a collision-limit estimate on PBE0-D3(BJ) predicts that the gas-phase reaction Hf(NMe2)2(OiPr)2 → Hf(NMe2)2(OiPr) + OiPr (remark: not checked against measurements) has a log10 of an upper bound on the high-pressure rate constant in s⁻¹ (200 °C) of -34.1, a log10 of an upper bound on the high-pressure rate constant in s⁻¹ (300 °C) of -24.7 and a log10 of an upper bound on the high-pressure rate constant in s⁻¹ (400 °C) of -18.1. r²SCAN+rVV10 predicts that pseudomorphic Rh on Ru(0001) (1 monolayer) has a work function of 5.13 eV, a shortest distance from the first layer to substrate Ru of 2.63 Å, a Bader charge per atom of the first layer of -0.13 e, a magnitude of the top layer's Hirshfeld spin moment per atom of 0.00 μB and a top layer's d-band centre relative to the Fermi level of -2.00 eV. r²SCAN+rVV10 gives PH3 adsorbed on bare RuAl(110) (coverage 1.00 per nm², intact) (remark: this method missed its lab check; at best metastable, as a reacted form is lower in r2SCAN+rVV10) an adsorption energy (negative if bound) of -1.90 eV. rev-vdW-DF2 gives AlH2(CH3)* → AlH2* + CH3* on Al/Ir-terminated IrAl(110) (remark: the barrier may be far too high, as the path may not begin at the reactant's lowest pose) a Al-C distance in the transition state (breaking bond) of 2.63 Å, a magnitude of the transition state's imaginary frequency (rigid slab) of 183 cm-1, a net Bader charge on the adsorbate in the transition state of 0.41 e and a zero-point correction to the forward barrier of -0.04 eV. LAK on r²SCAN+rVV10 geometries predicts that 2H-MoSe2 (P63/mmc) with Ta on 4.17% of the Mo sites (6.7×10²⁰ cm⁻³) (bulk layered crystal, periodic array of neutral dopants, at the undoped r2SCAN+rVV10 lattice, no spin-orbit coupling) (remark: the same calculation in HSE06 missed its lab check) has a calculated change in the band gap (undoped host with as many holes in jellium) of 0.002 eV. DFT-r2SCAN gives cubic NiAl [Pm-3m, No. 221] (relaxed [111] tensile loading at a fixed hydrostatic pressure of −2 GPa, stress and strain measured from equilibrium at that pressure) a lowest phonon frequency (over a small supercell's wavevectors without the translations, negative if imaginary, at 10% tensile strain) of 1.32 THz. r²SCAN-D4//ωB97X-D3(BJ) predicts that gaseous PtI2⁺ (doublet, cation of: platinum diiodide) (remark: the ion may have a lower form) has an electronic energy of the quartet relative to the doublet of 0.18 eV. PBE0-D3(BJ)//ωB97X-D3(BJ) predicts that electron-impact cracking of Ni(OAc)2 gas to Ni(OAc)⁺ + OAc + 2e⁻ (remark: not checked against measurements; a ground state's spin is unsure) has a thermochemical threshold energy at 0 K of 11.90 eV. a mean-field microkinetic model on rev-vdW-DF2 (worse than guessing on published processes) gives Ir grown on Ir(111) by thermal ALD from alternating exposures to (MeCp)Ir(cod) and H2O2 (doses: 10 Pa for 2 s then 100 Pa for 10 s, with 5 s purges, cod: 1,5-cyclooctadiene) (remark: this model missed its lab check; the model has no sink for the precursor's carbon, so any that stays limits growth; no growth of Ir, with solid C favoured; that may be false, as this functional puts deposition too far uphill) a net Ir growth per cycle (100 °C) of 0.00 atoms/nm² and a net Ir growth per cycle (200 °C) of 0.00 atoms/nm². LC-ωPBE-D3(BJ)/SMD//B3LYP-D4 predicts that the aqueous cleavage of the Si-O bond of Si(OH)2F-OSiH3 (a cluster model of SiO2) by H3PO4 with H3O⁺ (3 further explicit waters, etchant at 1 mol/L, its parts already together, associative path) (remark: this method missed its lab check; the change with temperature is unreliable) has a log10 of the Eyring rate per bond in s⁻¹ (80 °C, 1 mol/L of preassociated etchant) of 2.2 and a log10 of the Eyring rate per bond in s⁻¹ (160 °C, 1 mol/L of preassociated etchant) of 2.2. rev-vdW-DF2 gives gaseous Ir(C13H19)(cod) (C13H19 has SMILES C=C(C)[CH-]C1=CCC2CC1C2(C)C) (from the crystal with space group P21, 4 formula units per primitive cell) a dipole moment of 1.23 D and a mean Ir-C bond length of 2.208 Å. r²SCAN+rVV10 gives wz-AlN with a cation-site Lu concentration of 50% (no applied stress, one quasirandom Al24Lu24N48 supercell, single-domain homogeneous reversal by way of the h-BN-type structure) a mean travel of the anions relative to the cations of 0.953 Å and an effective charge of an anion over its travel of -3.08 e.